Relaxed structures from a DFT study of B substituting for Si at the Σ9 (221)[1-10] symmetric tilt grain boundary in diamond-cubic Si

They can include metastable forms and reference structures, such as a clean host or a free molecule. Learned potentials proposed many of the starting structures, and made any amorphous part.

A periodic cell (BSi203, charge -1), relaxed in r2SCAN:
204
Lattice="11.549 0 0 0 11.549 0 0 0 31.0026" pbc="T T T"
Si 2.885 6.937 0.269
Si 6.736 6.936 0.27
Si 10.586 6.937 0.269
Si 0.961 5.621 0.69
Si 4.81 5.622 0.692
Si 8.661 5.621 0.691
Si 4.812 10.05 1.256
Si 8.659 10.05 1.256
Si 0.961 10.055 1.264
Si 2.886 8.789 1.668
Si 6.736 8.785 1.672
Si 10.586 8.789 1.668
Si 2.886 1.537 2.109
Si 6.736 1.538 2.106
Si 10.586 1.537 2.109
Si 0.961 0.335 2.726
Si 4.811 0.331 2.713
Si 8.66 0.331 2.713
Si 0.961 4.839 2.919
Si 4.809 4.839 2.922
Si 8.662 4.839 2.922
Si 6.736 3.546 3.349
Si 2.885 3.544 3.352
Si 10.586 3.544 3.352
Si 2.884 8.05 3.914
Si 6.736 8.041 3.921
Si 10.587 8.05 3.914
Si 0.961 6.742 4.333
Si 4.804 6.74 4.341
Si 8.667 6.74 4.341
Si 4.81 11.225 4.935
Si 8.661 11.225 4.935
Si 0.961 11.236 4.954
Si 2.884 9.944 5.324
Si 6.736 9.941 5.322
Si 10.588 9.944 5.324
Si 2.882 2.894 5.66
Si 6.736 2.894 5.655
Si 10.59 2.894 5.66
Si 4.81 1.64 6.216
Si 8.662 1.639 6.216
Si 0.961 1.648 6.253
Si 0.961 6.089 6.61
Si 4.798 6.084 6.622
Si 8.674 6.084 6.622
Si 6.736 4.8 7.048
Si 2.871 4.779 7.077
Si 10.601 4.779 7.077
Si 2.884 9.319 7.571
Si 6.736 9.312 7.569
Si 10.588 9.319 7.572
Si 0.961 8.028 7.965
Si 4.807 8.031 7.965
Si 8.665 8.031 7.965
Si 4.807 0.998 8.499
Si 8.664 0.998 8.499
Si 0.961 1.03 8.554
Si 6.736 11.248 8.929
Si 2.876 11.251 8.937
Si 10.595 11.251 8.937
Si 6.736 4.163 9.33
Si 2.839 4.111 9.366
Si 10.633 4.111 9.366
Si 4.807 2.909 9.887
Si 8.665 2.909 9.887
Si 0.961 2.827 10.124
Si 0.962 7.395 10.21
Si 4.796 7.419 10.215
Si 8.676 7.419 10.215
Si 2.886 6.108 10.592
Si 6.736 6.148 10.59
Si 10.585 6.108 10.592
Si 6.736 10.595 11.205
Si 2.859 10.66 11.228
Si 10.613 10.66 11.228
Si 0.962 9.302 11.6
Si 4.785 9.326 11.617
Si 8.687 9.326 11.617
B 0.962 2.246 12.165
Si 4.757 2.227 12.179
Si 8.715 2.227 12.179
Si 2.671 1.107 12.546
Si 10.801 1.107 12.546
Si 6.736 0.966 12.588
Si 2.842 5.401 12.795
Si 10.63 5.401 12.795
Si 6.736 5.463 12.8
Si 0.961 4.032 13.258
Si 4.809 4.252 13.382
Si 8.663 4.252 13.382
Si 0.962 8.545 13.839
Si 4.793 8.532 13.841
Si 8.68 8.532 13.841
Si 2.866 7.252 14.234
Si 10.606 7.252 14.234
Si 6.736 7.294 14.252
Si 6.736 0.147 14.797
Si 2.856 0.207 14.754
Si 10.616 0.207 14.754
Si 0.961 10.411 15.22
Si 4.779 10.417 15.195
Si 8.693 10.417 15.196
Si 0.961 4.544 15.649
Si 4.81 4.615 15.741
Si 8.662 4.615 15.741
Si 2.859 5.892 16.145
Si 10.613 5.892 16.145
Si 6.736 5.928 16.164
Si 2.878 1.494 16.723
Si 6.736 1.496 16.723
Si 10.594 1.494 16.723
Si 0.962 2.763 17.134
Si 4.807 2.756 17.129
Si 8.665 2.756 17.129
Si 0.961 10.017 17.576
Si 4.802 10.021 17.56
Si 8.67 10.021 17.56
Si 2.884 11.222 18.184
Si 6.736 11.214 18.173
Si 10.588 11.222 18.184
Si 2.877 6.699 18.371
Si 6.736 6.715 18.386
Si 10.595 6.699 18.371
Si 0.961 8.004 18.81
Si 4.802 8.005 18.795
Si 8.67 8.005 18.795
Si 0.961 3.503 19.377
Si 4.811 3.501 19.375
Si 8.661 3.501 19.375
Si 2.886 4.806 19.798
Si 6.736 4.807 19.796
Si 10.586 4.806 19.798
Si 2.886 0.33 20.404
Si 6.736 0.325 20.396
Si 10.586 0.33 20.404
Si 0.961 1.614 20.793
Si 4.813 1.611 20.791
Si 8.659 1.611 20.791
Si 0.961 8.657 21.117
Si 4.807 8.657 21.108
Si 8.665 8.657 21.108
Si 2.886 9.914 21.682
Si 6.736 9.91 21.675
Si 10.586 9.914 21.682
Si 2.887 5.458 22.075
Si 6.736 5.458 22.073
Si 10.585 5.458 22.074
Si 0.961 6.757 22.515
Si 4.811 6.758 22.511
Si 8.661 6.758 22.511
Si 0.961 2.244 23.041
Si 4.812 2.243 23.039
Si 8.659 2.243 23.039
Si 2.887 3.528 23.442
Si 6.736 3.529 23.442
Si 10.585 3.528 23.442
Si 2.886 10.563 23.966
Si 6.736 10.56 23.961
Si 10.585 10.563 23.966
Si 0.961 0.313 24.409
Si 4.812 0.312 24.406
Si 8.659 0.312 24.406
Si 0.961 7.405 24.798
Si 4.811 7.406 24.796
Si 8.661 7.406 24.796
Si 2.886 8.662 25.363
Si 6.736 8.662 25.361
Si 10.585 8.662 25.363
Si 2.886 4.159 25.69
Si 6.736 4.16 25.69
Si 10.585 4.159 25.69
Si 0.961 5.442 26.081
Si 4.811 5.444 26.081
Si 8.66 5.444 26.081
Si 0.961 0.965 26.688
Si 4.811 0.965 26.686
Si 8.66 0.965 26.686
Si 2.886 2.27 27.107
Si 6.736 2.271 27.107
Si 10.585 2.27 27.107
Si 2.886 9.315 27.669
Si 6.736 9.315 27.668
Si 10.585 9.315 27.669
Si 0.961 10.609 28.103
Si 4.811 10.61 28.1
Si 8.66 10.61 28.1
Si 0.961 6.101 28.303
Si 4.811 6.101 28.303
Si 8.66 6.102 28.303
Si 2.886 7.307 28.91
Si 6.736 7.308 28.911
Si 10.585 7.307 28.91
Si 2.886 3.012 29.353
Si 6.736 3.013 29.353
Si 10.585 3.012 29.353
Si 0.961 4.275 29.764
Si 4.811 4.276 29.765
Si 8.661 4.276 29.765
Si 0.961 11.394 30.333
Si 4.811 11.393 30.33
Si 8.66 11.393 30.33
Si 6.736 1.161 30.749
Si 2.886 1.161 30.751
Si 10.585 1.16 30.751

A periodic cell (BSi203, charge -1), relaxed in r2SCAN:
204
Lattice="11.549 0 0 0 11.549 0 0 0 31.0026" pbc="T T T"
Si 2.886 6.936 0.264
Si 6.737 6.935 0.264
Si 10.587 6.936 0.265
Si 0.962 5.62 0.684
Si 4.811 5.62 0.686
Si 8.662 5.62 0.686
Si 4.812 10.051 1.248
Si 8.661 10.051 1.248
Si 0.962 10.054 1.253
Si 2.887 8.79 1.661
Si 6.737 8.789 1.66
Si 10.586 8.79 1.661
Si 2.888 1.534 2.104
Si 6.737 1.535 2.102
Si 10.585 1.534 2.104
Si 0.962 0.331 2.716
Si 4.814 0.327 2.711
Si 8.66 0.327 2.711
Si 0.962 4.838 2.913
Si 4.811 4.84 2.916
Si 8.662 4.84 2.916
Si 2.886 3.543 3.344
Si 6.737 3.545 3.343
Si 10.587 3.543 3.344
Si 6.737 8.05 3.907
Si 2.886 8.052 3.907
Si 10.587 8.052 3.907
Si 0.962 6.746 4.324
Si 4.811 6.747 4.327
Si 8.662 6.747 4.327
Si 0.962 11.231 4.944
Si 4.814 11.221 4.935
Si 8.659 11.221 4.935
Si 2.887 9.942 5.325
Si 6.737 9.932 5.333
Si 10.586 9.942 5.325
Si 6.737 2.896 5.649
Si 2.886 2.896 5.651
Si 10.588 2.896 5.651
Si 0.962 1.646 6.232
Si 4.812 1.639 6.211
Si 8.662 1.639 6.211
Si 0.962 6.098 6.6
Si 4.809 6.097 6.605
Si 8.664 6.097 6.605
Si 2.886 4.799 7.044
Si 6.737 4.801 7.043
Si 10.587 4.799 7.044
Si 2.885 9.315 7.574
Si 6.737 9.296 7.586
Si 10.588 9.315 7.574
Si 0.962 8.028 7.967
Si 4.801 8.019 7.987
Si 8.673 8.019 7.987
Si 0.962 1.016 8.527
Si 4.811 0.997 8.494
Si 8.662 0.997 8.494
Si 6.737 11.244 8.928
Si 2.882 11.252 8.936
Si 10.591 11.252 8.936
Si 2.876 4.157 9.326
Si 6.737 4.16 9.327
Si 10.598 4.158 9.326
Si 0.962 2.913 9.948
Si 4.808 2.904 9.885
Si 8.666 2.904 9.885
Si 0.962 7.39 10.21
Si 4.784 7.387 10.24
Si 8.69 7.387 10.24
Si 6.737 6.133 10.602
Si 2.863 6.088 10.654
Si 10.611 6.088 10.654
Si 2.866 10.633 11.22
Si 6.737 10.588 11.201
Si 10.608 10.633 11.22
Si 0.962 9.292 11.614
Si 4.795 9.307 11.618
Si 8.679 9.307 11.618
Si 4.807 2.239 12.189
Si 8.667 2.239 12.189
Si 0.962 2.493 12.334
Si 6.737 0.949 12.598
Si 2.832 1.025 12.61
Si 10.642 1.025 12.61
Si 6.737 5.437 12.806
Si 2.676 5.325 12.855
Si 10.798 5.325 12.855
B 0.962 4.282 13.39
Si 4.753 4.266 13.385
Si 8.72 4.266 13.385
Si 4.795 8.507 13.839
Si 8.68 8.506 13.839
Si 0.963 8.531 13.853
Si 2.868 7.232 14.222
Si 10.606 7.232 14.222
Si 6.737 7.272 14.247
Si 6.737 0.127 14.809
Si 2.89 0.16 14.806
Si 10.584 0.16 14.806
Si 0.962 10.397 15.226
Si 4.8 10.371 15.22
Si 8.674 10.371 15.22
Si 0.962 4.547 15.486
Si 4.802 4.614 15.744
Si 8.671 4.614 15.745
Si 2.842 5.882 16.136
Si 10.632 5.882 16.136
Si 6.737 5.914 16.163
Si 2.88 1.495 16.732
Si 6.737 1.486 16.727
Si 10.594 1.495 16.732
Si 0.963 2.796 17.047
Si 4.811 2.752 17.128
Si 8.663 2.752 17.128
Si 0.962 10.01 17.583
Si 4.807 10.007 17.58
Si 8.666 10.007 17.58
Si 2.885 11.216 18.187
Si 6.737 11.207 18.184
Si 10.588 11.216 18.187
Si 2.873 6.689 18.361
Si 6.737 6.706 18.385
Si 10.601 6.689 18.361
Si 0.962 7.995 18.811
Si 4.8 7.988 18.801
Si 8.673 7.988 18.801
Si 0.962 3.502 19.321
Si 4.812 3.495 19.373
Si 8.662 3.495 19.373
Si 2.883 4.798 19.787
Si 6.737 4.8 19.795
Si 10.591 4.798 19.787
Si 2.886 0.326 20.404
Si 6.737 0.322 20.403
Si 10.588 0.326 20.404
Si 0.962 1.62 20.763
Si 4.812 1.607 20.791
Si 8.661 1.607 20.791
Si 4.806 8.649 21.108
Si 8.667 8.649 21.108
Si 0.962 8.652 21.116
Si 2.886 9.909 21.681
Si 6.737 9.902 21.674
Si 10.588 9.909 21.681
Si 2.885 5.45 22.066
Si 6.737 5.454 22.071
Si 10.588 5.45 22.066
Si 0.962 6.751 22.511
Si 4.809 6.75 22.509
Si 8.664 6.75 22.509
Si 0.962 2.243 23.019
Si 4.812 2.24 23.038
Si 8.661 2.24 23.038
Si 2.886 3.524 23.436
Si 6.737 3.525 23.44
Si 10.587 3.524 23.436
Si 2.887 10.559 23.962
Si 6.737 10.556 23.958
Si 10.587 10.559 23.963
Si 0.962 0.314 24.395
Si 4.813 0.308 24.403
Si 8.66 0.308 24.403
Si 0.962 7.401 24.794
Si 4.811 7.401 24.792
Si 8.663 7.401 24.792
Si 2.886 8.658 25.359
Si 6.737 8.656 25.357
Si 10.587 8.658 25.359
Si 2.886 4.156 25.685
Si 6.737 4.157 25.687
Si 10.587 4.156 25.685
Si 0.962 5.439 26.078
Si 4.811 5.44 26.077
Si 8.662 5.44 26.077
Si 0.962 0.964 26.676
Si 4.812 0.962 26.681
Si 8.661 0.962 26.681
Si 2.887 2.268 27.102
Si 6.737 2.268 27.103
Si 10.586 2.268 27.102
Si 2.887 9.313 27.664
Si 6.737 9.311 27.663
Si 10.587 9.313 27.664
Si 0.962 10.609 28.093
Si 4.812 10.607 28.094
Si 8.661 10.607 28.094
Si 0.962 6.099 28.299
Si 4.811 6.099 28.298
Si 8.662 6.099 28.298
Si 2.886 7.306 28.906
Si 6.737 7.305 28.905
Si 10.586 7.306 28.906
Si 2.887 3.011 29.348
Si 6.737 3.012 29.348
Si 10.586 3.011 29.348
Si 0.962 4.274 29.759
Si 4.811 4.274 29.76
Si 8.662 4.274 29.76
Si 0.962 11.395 30.324
Si 4.812 11.394 30.323
Si 8.661 11.394 30.323
Si 2.887 1.159 30.745
Si 6.736 1.16 30.744
Si 10.586 1.159 30.745

A periodic cell (BSi203, charge -1), relaxed in r2SCAN:
204
Lattice="11.549 0 0 0 11.549 0 0 0 31.0026" pbc="T T T"
Si 2.885 6.937 0.266
Si 6.734 6.937 0.268
Si 10.585 6.937 0.268
Si 0.961 5.622 0.689
Si 4.809 5.622 0.689
Si 8.659 5.623 0.688
Si 0.961 10.053 1.25
Si 4.809 10.053 1.25
Si 8.659 10.051 1.252
Si 2.885 8.79 1.661
Si 6.734 8.79 1.664
Si 10.585 8.79 1.664
Si 2.885 1.54 2.112
Si 6.737 1.533 2.107
Si 10.583 1.534 2.107
Si 0.961 0.329 2.711
Si 4.81 0.329 2.712
Si 8.66 0.323 2.718
Si 0.961 4.839 2.918
Si 4.809 4.839 2.918
Si 8.66 4.84 2.916
Si 6.735 3.544 3.344
Si 10.584 3.544 3.344
Si 2.885 3.548 3.36
Si 2.885 8.05 3.906
Si 6.733 8.051 3.911
Si 10.587 8.051 3.911
Si 0.962 6.745 4.33
Si 4.809 6.745 4.33
Si 8.66 6.747 4.327
Si 0.962 11.224 4.933
Si 4.809 11.224 4.934
Si 8.66 11.214 4.943
Si 2.885 9.938 5.322
Si 6.728 9.935 5.335
Si 10.592 9.935 5.335
Si 6.735 2.894 5.65
Si 10.585 2.894 5.649
Si 2.886 2.908 5.674
Si 0.963 1.641 6.212
Si 4.809 1.64 6.212
Si 8.66 1.638 6.21
Si 0.964 6.097 6.608
Si 4.808 6.097 6.608
Si 8.66 6.096 6.604
Si 6.735 4.798 7.043
Si 10.586 4.798 7.043
Si 2.886 4.811 7.083
Si 2.886 9.305 7.569
Si 6.722 9.3 7.585
Si 10.6 9.299 7.585
Si 0.978 8.008 7.998
Si 4.795 8.008 7.998
Si 8.661 8.03 7.966
Si 0.963 0.997 8.492
Si 4.809 0.997 8.492
Si 8.661 0.994 8.491
Si 2.886 11.243 8.926
Si 6.733 11.248 8.928
Si 10.588 11.247 8.928
Si 6.732 4.158 9.327
Si 10.588 4.158 9.327
Si 2.886 4.196 9.383
Si 0.971 2.902 9.881
Si 4.801 2.903 9.881
Si 8.661 2.901 9.881
Si 1.009 7.356 10.248
Si 4.763 7.356 10.247
Si 8.66 7.411 10.213
Si 6.733 6.132 10.597
Si 10.588 6.132 10.597
Si 2.886 6.044 10.862
Si 2.886 10.585 11.199
Si 6.722 10.614 11.207
Si 10.599 10.615 11.207
Si 0.957 9.282 11.609
Si 4.814 9.283 11.609
Si 8.661 9.318 11.614
Si 8.661 2.243 12.187
Si 0.99 2.309 12.198
Si 4.782 2.308 12.197
Si 2.886 0.959 12.583
Si 6.708 0.988 12.606
Si 10.613 0.988 12.606
Si 6.682 5.436 12.802
Si 10.642 5.436 12.802
B 2.887 5.462 12.809
Si 1.18 4.4 13.319
Si 4.595 4.399 13.319
Si 8.662 4.263 13.392
Si 1.005 8.487 13.831
Si 4.768 8.488 13.831
Si 8.661 8.532 13.841
Si 2.887 7.088 14.066
Si 6.729 7.28 14.236
Si 10.593 7.28 14.236
Si 2.886 0.149 14.803
Si 6.721 0.137 14.808
Si 10.601 0.136 14.808
Si 0.981 10.356 15.217
Si 4.792 10.356 15.218
Si 8.661 10.391 15.222
Si 0.986 4.623 15.704
Si 4.784 4.623 15.704
Si 8.66 4.622 15.75
Si 2.885 5.951 16.141
Si 6.72 5.922 16.153
Si 10.599 5.922 16.153
Si 2.886 1.497 16.725
Si 6.728 1.495 16.726
Si 10.595 1.495 16.726
Si 0.965 2.773 17.108
Si 4.807 2.773 17.108
Si 8.661 2.753 17.123
Si 0.963 10.015 17.582
Si 4.808 10.015 17.582
Si 8.66 10.02 17.582
Si 2.885 11.223 18.187
Si 6.732 11.222 18.187
Si 10.588 11.222 18.187
Si 2.886 6.727 18.368
Si 6.732 6.713 18.38
Si 10.589 6.713 18.38
Si 0.962 8.009 18.82
Si 4.811 8.009 18.82
Si 8.661 8.005 18.811
Si 0.963 3.507 19.36
Si 4.809 3.507 19.36
Si 8.66 3.5 19.37
Si 2.886 4.817 19.78
Si 6.735 4.807 19.791
Si 10.585 4.807 19.791
Si 2.886 0.334 20.405
Si 6.734 0.333 20.406
Si 10.587 0.333 20.406
Si 0.962 1.621 20.786
Si 4.81 1.621 20.786
Si 8.66 1.615 20.792
Si 0.96 8.663 21.123
Si 4.811 8.663 21.123
Si 8.66 8.661 21.117
Si 2.885 9.919 21.686
Si 6.736 9.918 21.686
Si 10.584 9.918 21.686
Si 2.885 5.461 22.063
Si 6.735 5.459 22.07
Si 10.585 5.459 22.07
Si 0.961 6.758 22.514
Si 4.81 6.758 22.514
Si 8.66 6.759 22.512
Si 0.961 2.249 23.036
Si 4.81 2.249 23.036
Si 8.66 2.247 23.04
Si 2.885 3.534 23.437
Si 6.735 3.532 23.441
Si 10.585 3.532 23.441
Si 2.885 10.567 23.968
Si 6.735 10.567 23.968
Si 10.584 10.567 23.968
Si 0.96 0.319 24.405
Si 4.81 0.319 24.405
Si 8.66 0.317 24.409
Si 0.961 7.407 24.797
Si 4.81 7.407 24.797
Si 8.66 7.408 24.796
Si 2.885 8.664 25.361
Si 6.734 8.663 25.361
Si 10.585 8.663 25.361
Si 2.885 4.163 25.687
Si 6.735 4.162 25.689
Si 10.584 4.162 25.689
Si 0.96 5.445 26.081
Si 4.81 5.445 26.081
Si 8.659 5.446 26.08
Si 0.96 0.969 26.684
Si 4.81 0.969 26.684
Si 8.66 0.968 26.687
Si 2.885 2.274 27.105
Si 6.735 2.273 27.107
Si 10.584 2.274 27.107
Si 2.885 9.317 27.667
Si 6.734 9.317 27.668
Si 10.585 9.317 27.668
Si 0.961 10.613 28.097
Si 4.809 10.613 28.097
Si 8.659 10.611 28.098
Si 0.96 6.103 28.302
Si 4.81 6.103 28.302
Si 8.66 6.104 28.302
Si 2.885 7.309 28.908
Si 6.734 7.309 28.91
Si 10.585 7.309 28.91
Si 2.885 3.015 29.351
Si 6.735 3.015 29.353
Si 10.584 3.015 29.353
Si 0.96 4.277 29.763
Si 4.81 4.277 29.763
Si 8.659 4.278 29.763
Si 0.961 11.398 30.326
Si 4.809 11.398 30.326
Si 8.66 11.395 30.327
Si 6.736 1.161 30.749
Si 10.583 1.161 30.748
Si 2.885 1.166 30.751

A periodic cell (BSi203, charge -1), relaxed in r2SCAN:
204
Lattice="11.549 0 0 0 11.549 0 0 0 31.0026" pbc="T T T"
Si 2.886 6.93 0.268
Si 6.735 6.931 0.266
Si 10.584 6.93 0.268
Si 0.961 5.617 0.693
Si 4.812 5.614 0.689
Si 8.659 5.614 0.689
Si 0.961 10.046 1.249
Si 4.81 10.047 1.251
Si 8.661 10.047 1.251
Si 2.885 8.784 1.663
Si 6.735 8.785 1.661
Si 10.585 8.784 1.663
Si 2.885 1.531 2.103
Si 6.736 1.529 2.105
Si 10.586 1.531 2.103
Si 0.961 0.324 2.708
Si 4.81 0.325 2.712
Si 8.661 0.325 2.711
Si 0.961 4.836 2.926
Si 4.812 4.83 2.919
Si 8.659 4.83 2.919
Si 2.885 3.537 3.348
Si 10.585 3.537 3.348
Si 6.735 3.532 3.354
Si 2.885 8.044 3.909
Si 6.736 8.044 3.907
Si 10.586 8.044 3.909
Si 0.961 6.743 4.342
Si 4.811 6.739 4.327
Si 8.66 6.739 4.327
Si 0.961 11.217 4.93
Si 4.809 11.217 4.934
Si 8.662 11.217 4.934
Si 2.885 9.934 5.324
Si 6.736 9.936 5.321
Si 10.587 9.934 5.324
Si 2.885 2.885 5.654
Si 6.736 2.877 5.664
Si 10.587 2.885 5.654
Si 0.961 1.627 6.217
Si 4.804 1.624 6.228
Si 8.667 1.624 6.228
Si 0.962 6.1 6.627
Si 4.811 6.089 6.604
Si 8.661 6.089 6.604
Si 2.885 4.792 7.045
Si 6.736 4.789 7.044
Si 10.587 4.792 7.045
Si 2.883 9.305 7.572
Si 6.736 9.305 7.568
Si 10.589 9.305 7.572
Si 0.962 8.031 8.008
Si 4.81 8.022 7.967
Si 8.662 8.022 7.967
Si 0.962 0.975 8.5
Si 4.798 0.97 8.515
Si 8.675 0.97 8.515
Si 6.736 11.234 8.938
Si 2.87 11.212 8.967
Si 10.603 11.212 8.967
Si 2.884 4.147 9.325
Si 6.736 4.143 9.325
Si 10.588 4.147 9.325
Si 0.962 2.886 9.883
Si 4.807 2.891 9.886
Si 8.665 2.891 9.886
Si 4.807 7.397 10.215
Si 8.666 7.397 10.215
Si 0.962 7.431 10.273
Si 2.876 6.117 10.596
Si 6.736 6.117 10.591
Si 10.597 6.117 10.596
Si 2.839 10.538 11.248
Si 10.633 10.538 11.248
Si 6.736 10.59 11.214
Si 4.807 9.289 11.632
Si 8.666 9.289 11.632
Si 0.962 9.197 11.88
Si 0.962 2.23 12.185
Si 4.796 2.255 12.193
Si 8.677 2.255 12.193
Si 2.885 0.931 12.605
Si 10.588 0.931 12.605
Si 6.737 0.971 12.601
Si 2.86 5.512 12.828
Si 6.736 5.461 12.809
Si 10.613 5.512 12.828
Si 0.962 4.252 13.4
Si 4.789 4.289 13.403
Si 8.684 4.289 13.403
B 0.962 8.535 13.86
Si 4.752 8.511 13.861
Si 8.722 8.511 13.861
Si 2.671 7.417 14.21
Si 10.803 7.417 14.21
Si 6.737 7.294 14.258
Si 2.837 0.088 14.806
Si 10.635 0.088 14.806
Si 6.736 0.157 14.812
Si 0.962 10.172 15.088
Si 4.809 10.392 15.216
Si 8.664 10.392 15.216
Si 0.962 4.631 15.759
Si 4.782 4.664 15.755
Si 8.691 4.665 15.755
Si 2.854 6.007 16.123
Si 10.618 6.007 16.123
Si 6.736 5.936 16.172
Si 2.867 1.477 16.708
Si 6.737 1.529 16.717
Si 10.607 1.477 16.707
Si 0.962 2.762 17.131
Si 4.786 2.77 17.109
Si 8.687 2.77 17.109
Si 0.962 9.972 17.505
Si 4.813 10.025 17.576
Si 8.659 10.025 17.576
Si 2.865 11.2 18.164
Si 6.736 11.24 18.176
Si 10.607 11.2 18.164
Si 2.878 6.72 18.378
Si 6.736 6.72 18.395
Si 10.594 6.721 18.378
Si 0.962 8.016 18.824
Si 4.808 8.012 18.814
Si 8.665 8.012 18.814
Si 0.962 3.502 19.375
Si 4.803 3.498 19.363
Si 8.669 3.498 19.363
Si 2.886 4.811 19.787
Si 6.736 4.798 19.784
Si 10.586 4.811 19.787
Si 2.878 0.319 20.387
Si 6.736 0.333 20.4
Si 10.594 0.319 20.387
Si 0.962 1.61 20.788
Si 4.803 1.607 20.78
Si 8.668 1.607 20.78
Si 0.962 8.661 21.125
Si 4.81 8.661 21.119
Si 8.662 8.661 21.119
Si 2.885 9.916 21.685
Si 6.736 9.917 21.68
Si 10.586 9.916 21.685
Si 2.886 5.457 22.067
Si 6.736 5.451 22.064
Si 10.585 5.457 22.067
Si 0.961 6.755 22.514
Si 4.812 6.754 22.509
Si 8.659 6.754 22.509
Si 0.961 2.241 23.037
Si 4.807 2.24 23.03
Si 8.664 2.24 23.03
Si 2.885 3.527 23.436
Si 6.736 3.522 23.433
Si 10.586 3.528 23.436
Si 2.886 10.563 23.967
Si 6.736 10.563 23.964
Si 10.585 10.563 23.966
Si 0.961 0.313 24.407
Si 4.811 0.314 24.405
Si 8.661 0.314 24.405
Si 0.961 7.402 24.797
Si 4.812 7.402 24.793
Si 8.659 7.402 24.793
Si 2.886 8.658 25.359
Si 6.735 8.659 25.358
Si 10.585 8.658 25.359
Si 2.886 4.157 25.686
Si 6.735 4.154 25.683
Si 10.585 4.157 25.686
Si 0.961 5.44 26.081
Si 4.811 5.439 26.077
Si 8.659 5.439 26.077
Si 0.961 0.964 26.684
Si 4.811 0.964 26.683
Si 8.66 0.964 26.683
Si 2.886 2.269 27.104
Si 6.735 2.268 27.103
Si 10.585 2.269 27.104
Si 2.886 9.31 27.666
Si 6.735 9.311 27.665
Si 10.584 9.31 27.666
Si 0.961 10.606 28.095
Si 4.811 10.606 28.095
Si 8.66 10.606 28.095
Si 0.961 6.096 28.303
Si 4.811 6.097 28.299
Si 8.66 6.096 28.299
Si 2.886 7.303 28.909
Si 6.735 7.303 28.907
Si 10.585 7.303 28.908
Si 2.885 3.01 29.35
Si 6.735 3.009 29.349
Si 10.585 3.01 29.35
Si 0.961 4.272 29.766
Si 4.811 4.272 29.762
Si 8.66 4.272 29.762
Si 0.961 11.39 30.324
Si 4.811 11.39 30.325
Si 8.66 11.39 30.325
Si 2.886 1.157 30.745
Si 6.735 1.157 30.746
Si 10.585 1.157 30.744
